Simulation summary

crystal  symmetry  case  theory  remark  result
Zn4SeS3  P-43m  Na on Zn's site, an ordered alloy  r2SCAN  -  distance from the Na atom to its nearest neighbour, S (charge 0) 2.55 Å; displacement of the Na atom from the lattice site (charge 0) 0.05 Å
zinc-blende ZnS  -  Na_Zn center  DD-RSH-CAM  this charge state isn't settled  distance from the Na atom to its nearest neighbour, S (charge +1) 2.42 Å; displacement of the Na atom from the lattice site (charge +1) 0.84 Å; distance from the Na atom to its nearest neighbour, S (charge 0) 2.51 Å; displacement of the Na atom from the lattice site (charge 0) 0.20 Å; distance from the Na atom to its nearest neighbour, S (charge -1) 2.48 Å; displacement of the Na atom from the lattice site (charge -1) 0.02 Å